ZrN [Fm-3m], random distribution of Ta on the Zr sublattice, concentration 6% on the zirconium sublattice, 2.9 per 100 sites overall by GGA-PBEsol => root mean square deviation (RMSD) of atomic positions from the lattice sites 0.02 angstrom, largest principal strain against the perfect crystal at equal volume, in any cell, uncertain by up to 2 points 0.3 %
Co2Si [Pnma], random distribution of Si on the Co sublattice, 5% Co-site defects, equivalent to 3.1 in every 100 lattice sites, spins initialized ferromagnetically by GGA-PBEsol => root mean square deviation (RMSD) of atomic positions from the lattice sites 0.11 angstrom, largest principal strain against the perfect crystal at equal volume, in any cell, uncertain by up to 2 points 1.0 %
Rh [Fm-3m], random distribution of Br on the Rh sublattice, 5.8 for every 100 atomic sites of the perfect crystal by GGA-PBEsol => root mean square deviation (RMSD) of atomic positions from the lattice sites 0.08 angstrom, largest principal strain against the perfect crystal at equal volume, in any cell, uncertain by up to 2 points 0.1 %
Ir [Fm-3m], random distribution of I on the Ir sublattice, 5.8 for every 100 atomic sites of the perfect crystal by GGA-PBEsol => root mean square deviation (RMSD) of atomic positions from the lattice sites 0.08 angstrom, largest principal strain against the perfect crystal at equal volume, in any cell, uncertain by up to 2 points 0.1 %
NiSi [Pnma], random distribution of Ir on the Ni sublattice, concentration 6% on the nickel sublattice, 3.1 per 100 sites overall by GGA-PBEsol => root mean square deviation (RMSD) of atomic positions from the lattice sites 0.04 angstrom, largest principal strain against the perfect crystal at equal volume, in any cell, uncertain by up to 2 points 0.8 %
AlNi [Pm-3m], random distribution of Rh on the Ni sublattice, concentration 6% on the nickel sublattice, 2.8 per 100 sites overall by GGA-PBEsol => root mean square deviation (RMSD) of atomic positions from the lattice sites 0.03 angstrom, largest principal strain against the perfect crystal at equal volume, in any cell, uncertain by up to 2 points 0.2 %
CuAl2 [I4/mcm], randomly placed Si atoms on Al sites, 2.9 per 100 lattice sites, or 4% of the Al sites by GGA-PBEsol => root mean square deviation (RMSD) of atomic positions from the lattice sites 0.04 angstrom, largest principal strain against the perfect crystal at equal volume, in any cell, uncertain by up to 2 points 0.7 %
TiSi2 [Fddd], random distribution of Zn on the Si sublattice, concentration 9% on the silicon sublattice, 6.2 per 100 sites overall by GGA-PBEsol => root mean square deviation (RMSD) of atomic positions from the lattice sites 0.05 angstrom, largest principal strain against the perfect crystal at equal volume, in any cell, uncertain by up to 2 points 0.2 %
Al3Sc [Pm-3m], randomly placed Si atoms on Al sites, 2.9 per 100 lattice sites, or 4% of the Al sites by GGA-PBEsol => root mean square deviation (RMSD) of atomic positions from the lattice sites 0.03 angstrom, largest principal strain against the perfect crystal at equal volume, in any cell, uncertain by up to 2 points 0.2 %
Ta [Im-3m], randomly distributed F interstitials, 3.0 for every 100 atomic sites of the perfect crystal by GGA-PBEsol => root mean square deviation (RMSD) of atomic positions from the lattice sites 0.12 angstrom, largest principal strain against the perfect crystal at equal volume, in any cell, uncertain by up to 2 points 0.3 %, mean number of tantalum neighbours around an interstitial 5.4
Mo [Im-3m], random distribution of Zn on the Mo sublattice, 3.0 for every 100 atomic sites of the perfect crystal by GGA-PBEsol => root mean square deviation (RMSD) of atomic positions from the lattice sites 0.02 angstrom, largest principal strain against the perfect crystal at equal volume, in any cell, uncertain by up to 2 points 0.1 %
Cu [Fm-3m], randomly placed Mo atoms on Cu sites, 12.0 per 100 lattice sites, begun with parallel moments by GGA-PBEsol (remark: relaxed without spin) => root mean square deviation (RMSD) of atomic positions from the lattice sites 0.09 angstrom, largest principal strain against the perfect crystal at equal volume, in any cell, uncertain by up to 2 points 0.6 %